Hg₄S₂SeTe (I4̄2m, #121) by PBEsol -> ΔH_f -0.16 eV per atom
ZrRe₃S₅Te₃ (P3m1, #156) by rev-vdW-DF2 -> ΔH_f -0.38 eV per atom